crystal  space group  system  theory  remark  result
TaSi2  P6222  Os on Ta's site  PBEsol on r²SCAN geometries  not checked against measurements  solution energy (against bulk Os and bulk Ta) 1.25 eV
Zr monomer at a close-packed step on Pt(100)  -  -  DFT-PBEsol  the same calculation in r2SCAN+rVV10 missed its lab check on barriers; the adatom is metastable, as it's lower once it enters or rearranges the surface  hopping barrier on the upper terrace 1.411 eV; hopping barrier along the step's foot 0.844 eV; barrier for descending the step by a hop, from its upper edge 1.770 eV; Ehrlich-Schwoebel barrier by a hop (descent saddle less terrace saddle) 0.679 eV; barrier for descending the step by exchange, from its upper edge 0.548 eV; Ehrlich-Schwoebel barrier by exchange (descent saddle less terrace saddle) -0.543 eV
the reaction Sc(Me-amd)3* → Sc(CH3NC(CH3)NCH2)(Me-amd)2* + H* on Al/Sc-terminated Al3Sc(111) precovered with 2.5 CH3CH(CH2)CH3 per nm²  -  2.03 nm² cell, Me-amd: N,N'-dimethylacetamidinate  RPBE//rev-vdW-DF2  the reactant is unbound in this method, so this means little  activation barrier from the adsorbed reactant 1.02 eV
amorphous mixed oxide of indium, gallium and zinc in the atomic proportions 5:1:3  -  O atom (bonded to 3 In and 1 Zn; to 4 In and 1 Zn without the defect; 3.55 Å from the defect) at interstitial H (charge +1; as a hydroxyl; nearest metals In at 2.6 Å, In at 2.6 Å, In at 2.7 Å, In at 2.7 Å and In at 2.8 Å)  DFT-r2SCAN  such values missed their lab check; a learned potential made the glass  quadrupole coupling C_Q of ¹⁷O 3.01 MHz; field-gradient asymmetry η 0.43
monoclinic gallia  -  Zn_Ga-N_O, charge +3, spin 1/2, on the Ga site with 4 O at a mean 1.84 Å and the O site with 3 Ga at a mean 1.91 Å, about Cs symmetry, nucleus: O with 1 N at 1.36 Å and 2 Ga at 1.97 to 2.25 Å, 1.36 Å from the atom with the most spin, mean of 2 alike  r²SCAN on HSE06 geometries  in a test radical the isotropic part was over 25% off the all-electron value  isotropic ¹⁷O hyperfine coupling a -22.7 MHz; axial ¹⁷O hyperfine coupling b (A∥ = a + 2b) -21.8 MHz
one Br atom on free-standing monolayer h-BN with a four-atom hole (one B and its three neighbours)  -  at the transition state for passing through  r²SCAN+rVV10  bonds of the sheet break open; within the noise  harmonic wavenumber of the guest with the sheet held still (3rd highest mode, negative if imaginary) -50 cm-1
bare GaAs(110)  -  F atom (bonded to B; F-B 1.34 Å) of intact adsorbed BF3, coverage 0.74 per nm²  r²SCAN+rVV10  -  height above the adsorbate-free surface's top heavy atom 2.5 Å
amorphous SiO2 with 4.1 × 10¹⁴ F atoms/cm²  -  etch step (*O)SiF3 + NF3(g) → *ONF2 + SiF4(g) (NF3 breaking the last Si-O back bond; once the site has reacted with 1 HF), at the Si that starts bonded to F at 1.56, F at 1.57, F at 1.57 and O at 1.61 Å, whose 1.61 Å bond breaks, 1.45 nm² cell  r²SCAN+rVV10  not checked against measurements; a better way to the gas may need less; one patch of a glass that a learned potential made; one site of one small amorphous model; the surface is metastable, as it has a lower form  desorption energy of the gaseous product 0.38 eV
bare tetragonal SrTiO3(001), SrO-ended  -  ordered monolayer of the alcohol C4H10O (R-OH → RO* + H*, R = butyl, H* on a surface anion), 3.3 molecules per nm², 1 per cell  rev-vdW-DF2  not checked against measurements  reaction energy per molecule (from the uncoated surface and the gas, negative if favourable) -1.59 eV; reaction energy per area (from the uncoated surface and the gas, negative if favourable) -5.3 eV/nm²
a regular Al-O bond near the interface of amorphous Al2O3 on amorphous SiO2  -  0.1 Å into the amorphous Al2O3 from interface 2, total charge 0, reaction: Al-O + H2 → Al-H + H-O  r²SCAN + transition-state theory with a kT/h prefactor  one path at one site in one model; the bonds that change differ from those named; more than one step, with one saddle converged; not checked against measurements  log10 of the zero-point-corrected forward rate per second (at 125 °C) -13.3; log10 of the zero-point-corrected forward rate per second (at 400 °C) -2.3; log10 of the zero-point-corrected reverse rate per second (at 125 °C) -0.7; log10 of the zero-point-corrected reverse rate per second (at 400 °C) 5.1
bare Mo(110) surface  -  band of the C-H stretch of CH3 bonded to Mo and Si (the higher in wavenumber of 2 such; 2 modes per cell) at the reacting site before the step Cl* + SiMe3* → SiMe3Cl (earlier: SiMe3Cl dissociates at its bond to Cl), 1.1 nm² cell  DFT-PBEsol  such values missed their lab check in r2SCAN+rVV10  harmonic wavenumber (intensity-weighted mean) 2964 cm-1
wurtzite gallium mononitride  -  Be_i-B_Ga, charge +1, spin 1/2, about Cs symmetry, nucleus: Ga with 4 N at 1.91 to 2.11 Å and 1 Be at 2.54 Å, 3.45 Å from the atom with the most spin, mean of 2 alike  DD-PBE0 on HSE06 geometries  this charge is never the stable one  quadrupole coupling eQVzz/h of ⁶⁹Ga 40.7 MHz; net spin on the atom (in its Voronoi cell) 0.007 electrons
clean GaP(001)-(2×4) in the mixed-dimer model  -  reaction In(CH3)3(g) → In(CH3)2* + CH3* (dissociative adsorption; In(CH3)2 goes to the P atom and CH3 to the Ga atom) at the two atoms of one dimer (bare Ga and bare P), 2.36 nm² cell  RPBE//r²SCAN+rVV10  not checked against measurements  adsorption energy before reaction (negative if bound) -0.12 eV
HfO2(-111) (monoclinic, clean surface)  -  surface Hf atom (bonded to 6 O, and to F of the adsorbate; 1.1 Å below the adsorbate-free surface's top heavy atom) beside intact adsorbed ClF3, coverage 0.76 per nm²  r²SCAN ΔSCF on r²SCAN+rVV10 geometries  its lab check passed, but had no case like this; at best metastable, as a reacted form is lower; less sure for a transition metal in a compound  core-level Hf 4f7/2 binding-energy shift (relative to the substrate's own line) 0.28 eV; initial-state part of the Hf 4f7/2 shift (relative to the substrate's own line) 0.16 eV; final-state (screening) part of the Hf 4f7/2 shift (relative to the substrate's own line) 0.12 eV
gaseous CCl3Br  -  name: bromotrichloromethane  G0W0@ωB97X-D3(BJ)//ωB97X-D3(BJ)  -  binding energy of occupied level 1 (counted from the highest, with levels of like energy grouped) 11.1 eV; binding energy of occupied level 2 (counted from the highest, with levels of like energy grouped) 11.7 eV; binding energy of occupied level 3 (counted from the highest, with levels of like energy grouped) 12.1 eV; binding energy of occupied level 4 (counted from the highest, with levels of like energy grouped) 12.4 eV; binding energy of occupied level 5 (counted from the highest, with levels of like energy grouped) 13.3 eV; binding energy of occupied level 6 (counted from the highest, with levels of like energy grouped) 16.3 eV
elemental silicon-I  -  Ga_Si-Au_Si, charge 0, spin 1, about C3v symmetry, nucleus: Si with 3 Si at 2.34 to 2.36 Å and 1 Au at 2.42 Å, 2.42 Å from the atom with the most spin, mean of 3 alike  DFT-HSE06  the ground state is unsure; the isotropic part lacks core polarization  isotropic ²⁹Si hyperfine coupling a -41.9 MHz; axial ²⁹Si hyperfine coupling b (A∥ = a + 2b) -15.5 MHz
beryllium in place of an tantalum atom in amorphous Ta4N5  -  mean over sites  DFT-r2SCAN  a learned potential made the glass  magnetic moment of Be 0 μB; distance from Be to its nearest atom 1.66 Å
amorphous In-Ga-Zn oxide (In:Ga:Zn = 3:2:1)  -  Ga atom (bonded to 4 O; 2.79 Å from the defect) at interstitial H (charge +1; as a hydroxyl; nearest metals In at 2.6 Å, In at 2.7 Å, In at 2.7 Å, Ga at 2.8 Å and In at 3.0 Å)  DFT-r2SCAN  not checked against measurements; a learned potential made the glass; without the cell's charged background, about 0.2 eV higher per unit of positive charge; with the core hole its sign may differ  initial-state Ga 1s binding-energy shift (relative to its element's mean in the defect-free film) 0.14 eV; initial-state Ga 1s binding-energy shift (relative to the same atom without the defect) -0.17 eV
Ge(100)-(2×1) with mixed SH/H termination, one SH and one H on every dimer, all SH on a common side of the row  -  etch step (*Ge)2(*GeH)Ge(SH) + H2O(g) + H2O(g) → (*Ge)2(*GeH)Ge(OH) + H2O(g) + H2S(g) (H2O replacing SH, with a second H2O as the proton's relay), at a site where one Ge atom starts bonded to S at 2.26, Ge at 2.45, Ge at 2.46, Ge at 2.50 Å, 1.28 nm² cell  transition-state theory on ωB97M-V//r²SCAN+rVV10  r2SCAN+rVV10 missed its lab check on barriers  log10 of the rate constant of crossing the barrier in s⁻¹ (from the adsorbed state, 25 °C) -12.5; log10 of the rate constant of crossing the barrier in s⁻¹ (from the adsorbed state, 250 °C) -2.3; log10 of the rate constant of crossing the barrier in s⁻¹ (from the adsorbed state, 600 °C) 3.2
H3PO4-promoted aqueous hydrolysis of Si(OH)3-H at the Si-H bond  -  3 further explicit waters, etchant at 1 mol/L, associative path  ωB97M-V/C-PCM//B3LYP-D4  this method missed its lab check  Gibbs energy of the reactant complex relative to the separated reactants (25 °C) 16.6 kJ/mol; Gibbs energy of the intermediate relative to the separated reactants (adduct, 25 °C) 61.9 kJ/mol; Gibbs energy of the second transition state relative to the separated reactants (Si-H breaks and 4 H transfers, 25 °C) 109.4 kJ/mol; Gibbs energy of the product complex relative to the separated reactants (25 °C) -51.4 kJ/mol
amorphous Na2Si2O5  -  reaction Si-O + HF → Si-F + H-O of one molecule with one Si-O bond, at one 1.58 Å bond picked for a low product, with the attacked Si bonded to 4 O, and the leaving O to 1 Si and 3 Na at angles of 98°, 104° and 114° to the bond  r²SCAN+rVV10  a learned potential made the glass; other bonds change too; the molecule splits at another bond first; the attacked bond doesn't fully break  zero-point correction to the reaction energy (from the free gas and the empty glass) 0.10 eV
amorphous InGaO_x (In/Ga = 2/1)  -  Ga atom (with a share of the trapped electrons; neighbours O at 1.86, 1.87 and 1.99 Å; nearest metal In at 2.64 Å; 4.09 Å from the defect) at interstitial H (charge -1; as a hydroxyl; nearest metals In at 2.5 Å, Ga at 2.6 Å, In at 2.6 Å, In at 2.7 Å and In at 3.3 Å)  DFT-r2SCAN  such values missed their lab check; a learned potential made the glass; metals trap two of the electrons, and in HSE06 such forms are almost never as stable as charge +1; the sign means little, as η is near 1  quadrupole coupling C_Q of ⁷¹Ga -28.6 MHz; field-gradient asymmetry η 0.96
ZrCl4 on the bare niobium (110) surface  -  coverage 0.81 per nm², intact  rev-vdW-DF2  the same calculation in r2SCAN+rVV10 missed its lab check; partly dissociated, with a bond stretched by over 18%  adsorption energy (negative if bound) -3.53 eV
Si4O5N2/Si(001) interface with a nearby oxygen vacancy  -  1.3 Å into the Si from interface 2, total charge 0, reaction: Si-Si + H2 → Si-H + H-Si  r²SCAN+rVV10  one path at one site in one model; not checked against measurements  forward barrier 0.99 eV; reverse barrier 1.42 eV; reaction energy (final less initial state) -0.43 eV